Crystal; Symmetry; System; Functional; Remark; Computed bandgap energy [eV]
Al2RhPt; I-4m2, No. 119; -; PBEsol+DMFT; -; 0.00
BeMg3Te4; Cm; -0.5% uniaxial strain along [010]; mBJ; -; 3.18
Ga2Mg2S5; P-3m1, No. 164; -; r2SCAN+D3(BJ); -; 1.87
Ga3In3Sb2P4; Cm, No. 8; -; HSE06; -; 0.75
Ta3W4Ru; Pmm2; -; HSEsol; -; 0.00
Hg2Cd3S4Te; Imm2, No. 44; -; r2SCAN50; -; 2.92
SrH2PbO2BrCl; Cm, No. 8; +3% uniaxial strain along [100], other dimensions held; r2SCANh; -; 4.36
TaPt2SSe5; P3m1; -1.6% biaxial strain in the (0001) plane; HSE06+D3(BJ); -; 0.00
ilmenite NiTiO3; R-3; -; PBEsol+DMFT; not the ground state; 3.46
Li3Te; Pm-3m; -; HSE06; -; 0.00
ordered Mg0.75Hg0.25Se; P-43m, No. 215; -; r2SCAN0; -; 3.18
GaAu2Ba; R-3m, No. 166; on the lattice of BaCu2Ga; r2SCAN; -; 0.00